Formula & Symmetry & System & Method & Result & experimental value \\
\hline
Rh2In2Sn & No. 164 & - & GGA-PBEsol & elastic constant C33 226.7 GPa; elastic constant C44 53.82 GPa; Poisson's ratio (Hill average) 0.324; longitudinal speed of sound in a polycrystal 4.641 km/s; transverse speed of sound in a polycrystal 2.366 km/s; elastic Debye temperature 296.6 K & - \\
Ti5W4Al & No. 123 & - & r2SCAN+SOC & volume 16 Å³/atom & - \\
Mg2PtPd3 & No. 65 & - & r²SCAN & volume 15 Å³/atom & - \\
Fe & No. 225 & uniaxial strain ε = +1% along [111] & GGA-PBEsol & lattice constant a 3.415 Å; density 9.311 g/cm³; mean distance to the nearest neighbour 2.406 Å; shortest distance from Fe to its first shell of neighbours 2.406 Å; longest distance from Fe to its first shell of neighbours 2.424 Å; mean transverse strain -0.158 % & unstrained Fe (Im-3m): density 7870 kg/m³ (at STP); unstrained Fe (fcc, Fm-3m): a = 3.59 Å (metastable fcc phase) \\